Relaxed structures from a DFT study of interstitial O near the interface of amorphous HfO2 on amorphous SiO2

They can include metastable forms and reference structures, such as a clean host or a free molecule. Learned potentials proposed many of the starting structures, and made any amorphous part.

A periodic cell (Hf40O151Si35, charge +1, net moment 1 μB), relaxed in r2SCAN:
226
Lattice="11 0 0 0 11 0 0 0 24.3671" pbc="T T T"
O 6.931 3.735 0.036
Hf 8.025 7.401 0.117
Si 7.896 2.425 0.16
Hf 3.307 10.732 0.237
O 0.767 8.766 0.539
O 1.198 3.343 0.575
O 6.942 1.317 0.933
Hf 4.333 7.57 0.903
O 9.187 2.916 1.049
Hf 10.538 4.625 1.115
O 6.237 8.02 1.222
O 1.733 0.158 1.439
O 9.007 8.748 1.404
Hf 10.809 10.412 1.415
O 8.699 5.889 1.497
Hf 7.23 10.106 1.473
O 8.935 0.186 1.941
O 4.008 0.907 1.866
O 3.532 9.258 1.862
Hf 2.299 2.14 2.028
O 0.053 1.653 2.22
O 0.639 5.784 2.331
O 4.093 3.38 2.542
O 3.404 6.678 2.479
Hf 5.627 1.95 2.705
O 5.812 10.814 2.942
O 7.345 3.014 3.001
O 0.171 9.014 2.972
Hf 9.15 1.906 3.092
O 9.754 4.125 3.22
Hf 7.862 4.992 3.172
Hf 1.587 7.565 3.255
O 7.527 9.164 3.319
O 0.008 0.749 3.392
Hf 9.289 8.246 3.398
Hf 3.678 10.441 3.474
O 1.425 3.321 3.554
O 5.948 5.51 3.616
Hf 3.996 5.102 3.691
O 2.546 1.036 3.913
Hf 0.323 4.913 4.335
O 8.295 6.65 4.325
O 8.145 0.614 4.392
O 10.88 7.035 4.417
O 2.736 8.728 4.454
O 2.155 5.899 4.632
O 5.385 1.712 4.656
Hf 6.633 10.137 4.845
Hf 1.149 1.84 5.108
O 10.03 2.359 5.146
O 4.632 10.204 5.212
O 3.847 3.877 5.338
O 9.301 9.064 5.313
O 7.598 4.422 5.439
O 6.121 8.195 5.443
O 4.469 6.298 5.569
Hf 6.552 6.242 5.698
O 0.299 0.101 5.829
O 1.294 3.819 5.921
O 10.181 5.252 6.042
Hf 9.21 0.269 6.077
Hf 4.118 8.402 6.133
Hf 9.867 7.291 6.229
Hf 4.498 2.211 6.361
Hf 9.033 3.589 6.541
Hf 2.832 5.197 6.625
O 2.488 1.609 6.662
O 7.293 10.63 6.699
O 8.067 6.794 7.047
O 0.501 7.999 7.141
O 8.435 1.784 7.163
O 2.765 9.72 7.401
Hf 0.797 10.031 7.415
O 4.917 0.566 7.549
O 3.224 7.032 7.495
O 5.977 2.888 7.605
O 0.103 3.12 7.801
O 9.752 10.284 7.827
O 5.104 8.762 7.895
O 3.473 3.694 7.95
O 1.304 5.513 8.012
O 5.858 5.769 8.05
Hf 6.803 0.964 8.233
Hf 1.898 2.239 8.543
O 8.845 4.232 8.469
O 0.816 0.548 8.771
Hf 1.724 7.401 8.827
Hf 7.818 6.039 8.934
Hf 4.076 10.326 8.966
Hf 10.842 4.649 9.193
O 9.827 6.501 9.217
Hf 5.141 4.009 9.256
Hf 4.935 7.362 9.324
O 3.359 1.26 9.508
O 0.469 8.952 9.549
O 6.146 10.446 9.597
O 8.445 1.165 9.666
O 3.223 8.481 9.692
O 6.973 7.602 9.79
Hf 10.037 10.855 9.795
O 3.821 5.784 9.924
O 5.98 2.214 10.071
O 1.382 3.51 10.221
O 6.899 4.65 10.19
O 1.082 6.245 10.482
Hf 7.984 2.94 10.607
O 9.082 9.262 10.67
O 9.87 3.708 10.852
Hf 10.428 7.68 10.882
O 3.997 3.632 11.011
Hf 7.072 9.341 11.023
O 10.78 0.886 11.25
O 5.158 8.311 11.282
O 3.943 10.577 11.254
Hf 4.226 1.661 11.412
Hf 2.617 5.064 11.467
Hf 0.287 2.624 11.901
O 9 6.634 11.872
Si 4.213 9.289 12.196
O 7.385 10.905 12.152
O 2.377 1.886 12.318
O 7.868 2.457 12.464
O 0.386 7.901 12.551
O 5.458 1.555 12.919
O 1.068 4.364 12.951
O 3.516 5.918 12.99
O 7.294 8.202 12.98
O 2.949 8.698 12.998
Si 7.029 1.187 13.063
Si 8.426 7.041 13.309
O 5.26 9.729 13.389
Si 1.873 1.446 13.839
O 0.354 1.961 13.792
O 1.989 10.872 13.979
O 7.733 5.846 14.136
Si 0.094 7.617 14.109
O 9.685 4.176 14.249
Si 6.199 8.664 14.159
O 9.488 7.785 14.285
Si 0.282 4.576 14.419
Si 4.347 6.044 14.371
O 5.389 7.307 14.414
Si 2.329 9.365 14.359
O 7.469 0.904 14.588
O 5.087 4.611 14.589
O 0.483 6.158 14.633
O 2.841 2.186 14.873
O 0.993 8.671 14.923
Si 8.432 4.761 15.131
O 7.08 9.376 15.31
O 3.43 9.322 15.535
O 7.248 3.81 15.732
O 3.481 6.296 15.733
O 0.739 3.907 15.814
Si 7.698 10.846 15.768
Si 5.629 3.914 15.959
O 4.979 2.456 16.269
O 9.247 10.905 16.267
Si 3.424 2.017 16.374
O 9.149 5.468 16.392
O 0.332 1.461 16.849
O 3.104 0.529 16.883
Si 3.377 9.958 17.021
O 6.87 0.277 17.076
Si 0.924 2.972 17.118
O 5.086 4.834 17.201
Si 4.206 6.211 17.193
O 2.529 2.946 17.358
O 5.312 7.366 17.45
Si 10.039 0.68 17.464
O 4.785 9.853 17.718
O 2.365 9.095 17.934
Si 8.945 5.743 17.965
O 9.172 1.836 18.234
O 7.614 6.56 18.2
Si 6.182 10.383 18.211
O 3.085 6.495 18.33
O 0.189 3.494 18.473
O 10.2 6.595 18.496
Si 6.439 7.53 18.601
O 7.018 9.045 18.582
O 10.415 10.62 18.636
O 8.741 4.366 18.772
Si 2.595 7.902 19.016
Si 9.713 3.127 19.067
O 5.965 0.287 19.51
O 1.215 7.641 19.751
Si 10.673 7.264 19.879
O 5.892 7.116 20.075
Si 9.895 10.233 20.126
O 3.651 8.417 20.151
O 9.862 8.624 20.24
O 8.421 10.812 20.43
Si 7.016 0.559 20.685
O 9.682 2.886 20.686
O 7.198 2.149 20.777
O 10.472 6.19 21.086
Si 4.705 7.595 21.07
O 10.895 10.898 21.222
Si 8.352 2.892 21.622
O 3.881 6.352 21.703
O 6.342 0.031 22.046
O 7.828 4.371 22.002
O 5.386 8.553 22.214
O 0.993 1.907 22.595
O 5.191 4.288 22.555
Si 10.651 6.611 22.641
O 1.026 7.53 22.613
Si 0.437 0.366 22.658
O 2.588 4.129 22.756
Si 3.859 5.176 22.831
O 8.486 2.075 23.041
Si 6.123 9.769 22.994
O 1.751 10.319 22.975
Si 6.661 4.684 23.094
O 9.415 7.489 23.131
Si 1.947 2.852 23.518
O 6.754 6.212 23.53
Si 1.581 8.699 23.543
O 10.749 5.367 23.69
O 7.489 9.366 23.776
O 10.492 0.101 23.91
O 3.176 8.608 23.863
O 3.027 1.832 24.195
O 3.932 5.896 24.271
O 5.265 10.293 24.288

A periodic cell (Hf40O151Si35, charge -2), relaxed in r2SCAN:
226
Lattice="11 0 0 0 11 0 0 0 24.3671" pbc="T T T"
Si 8.076 2.413 0.174
Hf 8.05 7.354 0.171
Hf 3.323 10.84 0.213
O 1.567 2.987 0.291
O 0.886 8.668 0.516
O 7.071 1.334 0.891
Hf 4.346 7.634 0.883
O 9.349 2.861 1.125
O 1.561 0.353 1.184
O 6.261 7.978 1.177
Hf 10.816 10.274 1.196
Hf 10.493 4.742 1.333
O 9.146 8.736 1.336
O 8.548 5.823 1.517
Hf 7.315 10.162 1.494
O 3.947 1.066 1.781
O 9.13 0.207 1.935
O 3.449 9.333 1.945
Hf 1.99 2.293 2.122
O 5.744 4.343 2.345
O 0.027 6.454 2.433
O 3.426 6.745 2.429
O 1.005 4.128 2.515
Hf 5.497 2.319 2.593
O 3.597 3.381 2.781
O 5.89 10.789 2.895
O 0.248 9.246 2.988
O 0.252 1.748 3.156
Hf 9.206 1.902 3.162
O 7.433 2.836 3.198
Hf 7.621 4.92 3.212
O 7.645 9.062 3.22
Hf 1.699 7.786 3.271
Hf 9.476 8.158 3.334
O 9.615 4.17 3.375
Hf 3.818 10.634 3.473
Hf 4.207 5.191 3.561
O 6.069 6.046 3.914
O 2.479 1.045 3.972
Hf 0.229 5.184 4.253
O 8.235 0.493 4.367
O 8.602 6.619 4.358
O 5.147 1.782 4.484
O 2.186 5.978 4.466
O 2.771 8.888 4.532
O 0.123 7.312 4.67
Hf 6.769 10.008 4.774
Hf 1.012 1.835 5.112
O 4.773 10.235 5.188
O 9.904 2.239 5.277
O 9.187 9.088 5.329
O 1.321 3.822 5.395
O 4.096 4.087 5.391
O 7.498 4.463 5.509
O 4.35 6.484 5.598
O 6.176 8.222 5.597
O 0.238 0.077 5.822
Hf 6.432 6.26 5.874
Hf 9.143 0.325 6.139
O 10.184 5.276 6.094
Hf 4.112 8.502 6.136
Hf 9.765 7.339 6.21
Hf 4.415 2.26 6.274
Hf 2.75 5.26 6.425
Hf 8.996 3.646 6.52
O 2.435 1.676 6.647
O 7.237 10.674 6.691
O 8.03 6.793 7.141
O 8.318 1.855 7.205
O 0.396 8.027 7.259
O 2.728 9.77 7.388
Hf 0.752 10.033 7.4
O 4.832 0.603 7.533
O 3.162 7.048 7.517
O 5.874 2.904 7.586
O 0.049 3.064 7.919
O 3.372 3.744 7.907
O 9.716 10.304 7.864
O 1.25 5.5 7.979
O 5.05 8.808 7.952
O 5.778 5.786 8.077
Hf 6.714 0.98 8.2
Hf 1.837 2.275 8.503
O 8.78 4.236 8.484
O 0.826 0.511 8.786
Hf 1.659 7.372 8.805
Hf 7.778 6.038 8.99
Hf 3.988 10.363 8.955
Hf 5.051 4.013 9.19
Hf 10.812 4.627 9.163
O 9.764 6.482 9.306
Hf 4.845 7.387 9.329
O 3.316 1.302 9.521
O 0.407 8.964 9.644
O 6.067 10.48 9.616
O 8.393 1.124 9.682
O 3.142 8.513 9.702
O 6.891 7.606 9.823
Hf 10.028 10.827 9.809
O 3.739 5.811 9.944
O 5.922 2.223 10.053
O 6.82 4.634 10.184
O 1.357 3.541 10.266
Hf 7.946 2.932 10.541
O 1.04 6.249 10.498
O 9.024 9.255 10.699
O 9.821 3.705 10.864
Hf 10.393 7.672 10.902
O 3.953 3.655 11.011
Hf 7.01 9.364 10.984
O 10.748 0.89 11.27
O 5.091 8.339 11.31
O 3.861 10.606 11.282
Hf 4.193 1.69 11.377
Hf 2.562 5.074 11.446
Hf 0.244 2.638 11.875
O 8.952 6.63 11.927
Si 4.142 9.318 12.205
O 7.309 10.884 12.189
O 2.345 1.884 12.33
O 7.826 2.452 12.416
O 0.351 7.863 12.595
O 5.409 1.585 12.918
Si 6.975 1.209 13.034
O 1.003 4.373 12.966
O 3.446 5.912 13.025
O 7.238 8.216 12.994
O 2.889 8.711 13.027
Si 8.373 7.067 13.341
O 5.17 9.753 13.423
Si 1.821 1.439 13.827
O 0.314 1.98 13.794
O 1.889 10.863 14.022
Si 0.043 7.597 14.142
Si 6.134 8.686 14.145
O 7.687 5.881 14.198
O 9.624 4.169 14.27
O 9.439 7.806 14.324
Si 0.226 4.556 14.419
Si 4.3 6.052 14.378
O 5.332 7.322 14.413
Si 2.267 9.362 14.387
O 7.41 0.955 14.576
O 5.058 4.626 14.607
O 0.404 6.136 14.692
O 2.808 2.135 14.885
O 0.952 8.639 14.968
Si 8.395 4.775 15.156
O 7.011 9.408 15.298
O 3.367 9.325 15.573
Si 7.637 10.876 15.73
O 7.218 3.812 15.751
O 0.697 3.864 15.802
O 3.477 6.3 15.775
Si 5.602 3.913 15.963
O 9.197 10.904 16.195
O 4.955 2.452 16.259
Si 3.409 1.995 16.372
O 9.124 5.458 16.424
O 0.326 1.39 16.834
O 3.14 0.521 16.945
O 6.826 0.309 17.054
Si 0.898 2.917 17.088
Si 3.374 9.943 17.064
O 5.07 4.807 17.227
Si 4.247 6.219 17.209
O 2.501 2.922 17.345
Si 10.016 0.601 17.417
O 5.42 7.319 17.401
O 4.799 9.798 17.731
Si 8.974 5.667 18.012
O 2.371 9.104 18.01
O 9.174 1.744 18.226
Si 6.197 10.377 18.194
O 7.708 6.56 18.31
O 0.164 3.439 18.434
O 3.171 6.536 18.372
O 7.089 9.054 18.478
O 10.34 10.462 18.521
O 10.283 6.405 18.574
Si 6.509 7.544 18.582
O 8.702 4.256 18.74
Si 9.708 3.043 19.047
Si 2.623 7.905 19.089
O 6.002 0.236 19.524
O 1.241 7.571 19.783
Si 10.713 7.135 19.95
O 5.927 7.203 20.046
Si 9.892 10.101 20.049
O 3.659 8.43 20.226
O 9.855 8.492 20.193
O 8.431 10.682 20.412
Si 7.06 0.478 20.712
O 9.758 2.812 20.651
O 7.303 2.057 20.795
O 10.957 10.795 21.037
Si 4.759 7.6 21.101
O 10.532 6.098 21.179
Si 8.454 2.831 21.627
O 3.996 6.287 21.64
O 7.92 4.323 21.904
O 6.375 10.986 22.069
O 5.447 8.533 22.243
O 1.104 1.761 22.36
Si 0.491 0.257 22.493
O 2.775 4.014 22.587
O 5.325 4.263 22.587
O 1.13 7.415 22.624
Si 3.964 5.127 22.805
Si 10.742 6.511 22.754
O 1.742 10.186 22.844
O 8.667 2.061 23.044
Si 6.811 4.676 23.052
Si 6.159 9.749 23.06
Si 2.228 2.601 23.237
O 9.515 7.416 23.215
O 6.887 6.224 23.389
O 3.393 1.488 23.478
Si 1.672 8.637 23.496
O 10.467 10.97 23.685
O 10.88 5.298 23.815
O 3.257 8.642 23.832
O 7.546 9.368 23.803
O 3.982 5.944 24.2
O 7.178 3.748 24.333
O 5.296 10.243 24.348

A periodic cell (Hf40O151Si35, charge -2), relaxed in r2SCAN:
226
Lattice="11 0 0 0 11 0 0 0 24.3671" pbc="T T T"
O 7.225 3.577 0.246
Hf 8.107 7.402 0.196
O 0.587 8.865 0.151
Hf 3.19 10.805 0.306
Si 8.129 2.111 0.385
O 1.304 3.305 0.511
O 6.686 1.258 0.92
Hf 4.354 7.689 0.895
O 9.466 2.905 1.122
Hf 10.652 4.662 1.104
Hf 10.702 10.389 1.128
O 8.831 0.63 1.239
O 1.492 0.392 1.281
O 6.28 8.065 1.259
O 8.834 5.856 1.41
O 9.032 8.922 1.361
Hf 7.146 10.13 1.431
O 3.91 0.902 1.903
O 3.314 9.266 1.923
Hf 2.317 2.295 2.131
O 0.713 5.934 2.244
O 4.398 3.365 2.432
O 3.555 6.723 2.474
O 0.453 8.93 2.574
Hf 5.753 1.938 2.688
O 7.527 2.94 2.949
O 5.7 10.726 2.91
Hf 9.408 1.779 3.071
O 0.458 2.139 3.116
Hf 7.987 4.961 3.104
O 2.143 4.03 3.177
Hf 1.771 7.636 3.189
O 10.094 10.815 3.163
O 9.893 4.237 3.257
O 7.642 9.366 3.281
Hf 9.585 8.761 3.442
O 6.048 5.473 3.512
Hf 3.65 10.501 3.542
Hf 3.966 5.014 3.612
O 2.587 1.137 3.996
Hf 0.495 5.056 4.223
O 8.363 6.766 4.236
O 8.049 0.719 4.38
O 10.948 7.221 4.361
O 2.734 8.819 4.524
O 5.432 1.621 4.676
O 2.237 6.089 4.703
Hf 6.602 10.246 4.804
Hf 1.091 1.895 5.115
O 9.979 2.231 5.194
O 4.603 10.24 5.272
O 3.995 3.912 5.361
O 7.675 4.447 5.354
Hf 6.623 6.332 5.403
O 6.139 8.287 5.351
O 9.337 9.172 5.429
O 4.562 6.337 5.527
O 1.343 3.832 5.655
O 0.316 0.138 5.824
Hf 9.177 0.337 6.04
O 10.245 5.268 5.955
Hf 9.809 7.247 6.095
Hf 4.144 8.373 6.101
Hf 4.487 2.183 6.329
Hf 9.07 3.617 6.471
Hf 2.808 5.162 6.55
O 2.485 1.636 6.678
O 7.269 10.668 6.688
O 8.014 6.74 6.975
O 0.406 7.961 7.148
O 8.374 1.844 7.16
O 2.71 9.682 7.416
Hf 0.738 9.989 7.362
O 3.199 6.998 7.454
O 4.89 0.556 7.572
O 5.928 2.873 7.622
O 9.731 10.383 7.832
O 5.076 8.739 7.893
O 0.061 3.03 7.956
O 3.423 3.695 7.972
O 1.276 5.477 8.002
Hf 6.789 0.961 8.217
O 5.754 5.739 8.201
O 8.83 4.257 8.395
Hf 1.849 2.218 8.518
O 0.874 0.449 8.785
Hf 1.696 7.373 8.769
Hf 7.761 6 8.864
Hf 4.013 10.316 8.939
Hf 5.098 3.998 9.237
Hf 10.817 4.612 9.177
O 9.747 6.459 9.292
Hf 4.905 7.348 9.327
O 3.337 1.25 9.528
O 0.415 8.914 9.553
O 6.114 10.415 9.592
O 8.421 1.12 9.673
O 3.186 8.462 9.691
O 6.956 7.576 9.794
Hf 10.06 10.822 9.78
O 3.741 5.801 9.949
O 5.952 2.187 10.095
O 6.914 4.599 10.182
O 1.379 3.525 10.281
O 1.048 6.25 10.477
Hf 7.964 2.901 10.591
O 9.069 9.249 10.683
O 9.836 3.688 10.862
Hf 10.405 7.643 10.877
O 3.982 3.636 11.032
Hf 7.055 9.324 10.97
O 10.767 0.896 11.241
O 5.142 8.301 11.315
O 3.906 10.566 11.271
Hf 4.203 1.661 11.377
Hf 2.572 5.059 11.423
Hf 0.265 2.628 11.888
O 9.016 6.619 11.973
Si 4.194 9.288 12.204
O 7.317 10.871 12.16
O 2.36 1.868 12.341
O 7.824 2.434 12.459
O 0.374 7.903 12.571
O 5.402 1.546 12.931
Si 6.967 1.173 13.032
O 1.017 4.354 12.985
O 3.462 5.916 12.986
O 7.275 8.199 13.008
O 2.939 8.698 13.038
Si 8.425 7.073 13.374
O 5.211 9.731 13.429
Si 1.838 1.437 13.842
O 0.32 1.939 13.798
O 1.97 10.866 14.049
Si 0.079 7.624 14.119
O 7.737 5.899 14.25
Si 6.162 8.656 14.152
O 9.634 4.143 14.258
Si 4.301 6.04 14.341
O 9.481 7.851 14.339
Si 0.229 4.564 14.425
O 5.353 7.294 14.413
Si 2.333 9.358 14.398
O 7.405 0.91 14.566
O 5.045 4.607 14.578
O 0.396 6.148 14.661
O 2.778 2.187 14.908
O 1.012 8.633 14.961
Si 8.407 4.733 15.159
O 7.029 9.37 15.324
O 3.428 9.325 15.595
O 7.198 3.789 15.729
O 3.437 6.288 15.713
Si 7.622 10.857 15.738
O 0.682 3.906 15.836
Si 5.584 3.917 15.947
O 9.163 10.954 16.244
O 4.908 2.481 16.302
Si 3.357 2.023 16.4
O 9.162 5.324 16.458
O 3.072 0.531 16.927
O 0.254 1.468 16.881
O 6.77 0.308 17.027
Si 0.846 2.98 17.144
Si 3.361 9.962 17.079
O 5.079 4.867 17.184
Si 4.183 6.23 17.157
O 2.453 2.938 17.395
O 5.256 7.422 17.393
Si 9.943 0.695 17.463
O 4.736 9.889 17.854
Si 8.883 5.702 17.994
O 2.357 9.083 17.988
O 7.533 6.526 18.059
Si 6.18 10.413 18.212
O 9.101 1.842 18.279
O 3.082 6.471 18.315
O 0.107 3.499 18.501
O 10.087 6.623 18.512
Si 6.426 7.56 18.507
O 7.045 9.062 18.477
O 10.269 10.561 18.566
O 8.679 4.375 18.885
Si 2.577 7.854 19.035
Si 9.649 3.117 19.147
O 6.057 0.319 19.511
O 1.172 7.556 19.681
Si 10.628 7.247 19.892
O 5.927 7.175 19.995
Si 9.893 10.241 20.115
O 3.605 8.299 20.217
O 9.89 8.637 20.281
O 8.43 10.773 20.547
O 9.663 2.825 20.749
Si 7.017 0.523 20.775
O 7.204 2.103 20.928
O 0.012 10.994 21.006
O 10.42 6.166 21.076
Si 4.748 7.503 21.061
O 4.094 6.153 21.638
Si 8.39 2.796 21.79
O 6.213 10.935 22.034
O 7.917 4.283 22.179
O 5.384 8.432 22.236
O 1.081 7.518 22.43
Si 0.551 0.432 22.468
O 1.125 1.964 22.45
Si 10.702 6.603 22.627
O 2.728 4.127 22.768
O 1.833 10.357 22.76
O 5.33 4.177 22.864
Si 4.017 5.126 22.91
Si 6.056 9.688 23.02
O 8.543 1.918 23.146
O 9.456 7.452 23.155
Si 1.595 8.749 23.325
Si 6.827 4.541 23.38
Si 2.069 2.822 23.477
O 10.525 0.176 23.632
O 10.893 5.363 23.643
O 6.869 6.1 23.733
O 7.457 9.345 23.742
O 3.116 8.637 23.857
O 3.162 1.765 24.032
O 3.998 6.02 24.246
O 5.165 10.13 24.323

A periodic cell (Hf40O151Si35, charge -2), relaxed in r2SCAN:
226
Lattice="11 0 0 0 11 0 0 0 24.3671" pbc="T T T"
O 7.127 3.779 0.097
Hf 8.004 7.441 0.149
Si 8.017 2.404 0.219
Hf 3.233 10.879 0.316
O 1.235 3.416 0.526
O 0.85 8.901 0.572
O 6.96 1.325 0.881
Hf 4.282 7.683 0.944
O 9.358 2.822 1.088
Hf 10.581 4.658 1.115
O 6.204 8.067 1.205
O 1.579 0.536 1.394
O 8.68 5.878 1.397
O 8.995 8.75 1.428
Hf 7.297 10.147 1.506
Hf 10.852 10.474 1.546
O 8.958 0.271 1.853
O 4.017 0.985 1.878
O 3.419 9.403 1.865
Hf 2.456 2.458 2.083
O 0.623 5.909 2.208
O 4.503 3.411 2.46
O 3.447 6.826 2.55
Hf 5.785 1.927 2.716
O 5.787 10.754 2.893
O 7.462 2.993 2.972
O 2.323 4.231 3.047
O 0.189 8.966 2.962
Hf 9.424 1.906 3.14
O 0.515 2.779 3.139
Hf 7.856 4.978 3.07
O 9.716 4.295 3.256
Hf 1.59 7.571 3.326
O 7.565 9.202 3.346
O 10.832 0.504 3.445
Hf 9.318 8.251 3.446
Hf 3.68 10.553 3.499
O 6.005 5.601 3.554
Hf 4.001 5.115 3.658
O 2.615 1.232 3.892
Hf 0.53 4.755 4.143
O 8.286 6.65 4.294
O 8.119 0.614 4.373
O 10.843 6.955 4.368
O 2.702 8.838 4.465
O 5.42 1.599 4.672
O 2.12 6.053 4.759
Hf 6.601 10.187 4.831
Hf 1.016 1.709 4.982
O 9.941 2.258 5.224
O 4.6 10.213 5.229
O 4.022 3.919 5.363
O 7.542 4.4 5.436
O 6.109 8.237 5.421
O 9.366 9.007 5.354
O 4.479 6.341 5.511
Hf 6.551 6.266 5.539
O 1.398 3.672 5.609
O 0.293 0.076 5.957
Hf 9.196 0.249 6.044
O 10.244 5.12 6.028
Hf 4.089 8.373 6.093
Hf 9.886 7.115 6.175
Hf 4.444 2.167 6.32
Hf 8.981 3.581 6.504
Hf 2.761 5.114 6.532
O 2.459 1.544 6.627
O 7.279 10.591 6.693
O 8.046 6.694 7.006
O 8.381 1.753 7.16
O 0.479 7.864 7.152
O 2.719 9.66 7.396
O 4.891 0.523 7.545
O 3.209 6.948 7.469
Hf 0.729 9.898 7.457
O 5.926 2.835 7.606
O 3.417 3.621 7.942
O 5.065 8.716 7.883
O 9.702 10.268 7.86
O 0.036 2.957 8
O 1.288 5.392 8.02
O 5.774 5.714 8.124
Hf 6.78 0.925 8.2
Hf 1.835 2.15 8.453
O 8.775 4.16 8.479
O 0.851 0.396 8.84
Hf 1.734 7.276 8.814
Hf 7.77 5.97 8.887
Hf 4.013 10.291 8.928
Hf 5.091 3.96 9.201
Hf 10.817 4.538 9.189
O 9.765 6.411 9.249
Hf 4.901 7.319 9.299
O 3.333 1.218 9.512
O 0.445 8.833 9.531
O 6.114 10.392 9.586
O 8.412 1.117 9.673
O 3.196 8.439 9.688
O 6.947 7.549 9.781
Hf 10.011 10.832 9.791
O 3.709 5.781 9.918
O 5.953 2.166 10.069
O 6.856 4.603 10.196
O 1.384 3.474 10.283
O 1.041 6.188 10.502
Hf 7.959 2.916 10.564
O 9.068 9.216 10.66
Hf 10.404 7.61 10.847
O 9.841 3.663 10.891
O 3.997 3.612 11.007
Hf 7.051 9.295 10.963
O 10.737 0.842 11.291
O 5.144 8.273 11.305
O 3.915 10.542 11.264
Hf 4.221 1.632 11.357
Hf 2.578 5.008 11.431
Hf 0.277 2.582 11.881
O 8.997 6.592 11.931
Si 4.199 9.262 12.194
O 7.338 10.837 12.153
O 2.383 1.856 12.328
O 7.832 2.412 12.432
O 0.36 7.902 12.537
O 5.425 1.508 12.915
Si 6.996 1.146 13.022
O 1.023 4.331 12.966
O 3.477 5.871 12.999
O 7.272 8.18 12.994
O 2.937 8.674 13.021
Si 8.417 7.044 13.338
O 5.214 9.706 13.423
Si 1.875 1.436 13.836
O 0.356 1.933 13.807
O 2.011 10.865 14.039
Si 0.075 7.617 14.085
O 7.728 5.869 14.209
Si 6.173 8.642 14.152
O 9.649 4.143 14.287
O 9.475 7.814 14.307
Si 0.248 4.562 14.408
Si 4.315 6.022 14.357
O 5.362 7.282 14.421
Si 2.33 9.346 14.375
O 7.463 0.882 14.558
O 5.074 4.6 14.61
O 0.426 6.148 14.623
O 2.828 2.193 14.887
O 0.989 8.646 14.924
Si 8.421 4.757 15.168
O 7.05 9.357 15.317
O 3.411 9.291 15.581
O 3.46 6.279 15.735
Si 7.655 10.838 15.748
O 7.232 3.814 15.779
O 0.727 3.922 15.816
Si 5.613 3.92 15.982
O 4.949 2.471 16.313
O 9.188 10.907 16.311
Si 3.396 2.02 16.383
O 9.165 5.442 16.429
O 0.281 1.479 16.849
O 3.083 0.528 16.891
O 6.788 0.296 17.027
Si 3.352 9.957 17.049
Si 0.889 2.984 17.112
O 5.082 4.856 17.221
Si 4.199 6.231 17.184
O 2.492 2.935 17.375
O 5.299 7.397 17.423
Si 9.993 0.706 17.481
O 4.739 9.872 17.796
Si 8.937 5.768 17.985
O 2.34 9.104 17.975
O 9.127 1.875 18.237
O 7.604 6.599 18.153
Si 6.159 10.42 18.207
O 3.092 6.51 18.333
O 0.153 3.518 18.463
O 10.179 6.631 18.524
O 7.013 9.084 18.544
Si 6.432 7.569 18.571
O 10.409 10.68 18.664
O 8.716 4.406 18.815
Si 2.598 7.902 19.047
Si 9.686 3.155 19.081
O 5.988 0.346 19.493
O 1.222 7.613 19.767
Si 10.668 7.292 19.91
O 5.905 7.154 20.044
O 3.652 8.403 20.179
O 9.893 8.675 20.244
Si 9.904 10.285 20.164
O 8.407 10.819 20.427
Si 7.018 0.587 20.699
O 9.694 2.908 20.692
O 7.228 2.172 20.793
O 10.449 6.237 21.114
Si 4.744 7.61 21.092
O 10.871 10.972 21.259
Si 8.376 2.911 21.657
O 3.985 6.33 21.717
O 6.321 0.066 22.035
O 7.831 4.383 22.009
O 5.43 8.591 22.188
O 1.009 1.954 22.603
O 0.978 7.629 22.629
Si 0.42 0.423 22.72
O 2.621 4.191 22.733
O 5.229 4.264 22.711
Si 10.626 6.678 22.675
Si 3.909 5.201 22.902
Si 6.083 9.829 23.023
O 1.751 10.393 22.963
O 8.55 2.094 23.057
O 9.376 7.551 23.129
Si 6.721 4.691 23.17
Si 1.985 2.903 23.508
O 6.767 6.236 23.519
Si 1.597 8.783 23.553
O 10.743 5.41 23.67
O 3.183 8.645 23.832
O 7.451 9.438 23.802
O 10.479 0.137 23.954
O 3.127 1.94 24.141
O 5.155 10.362 24.233
O 3.936 5.973 24.311
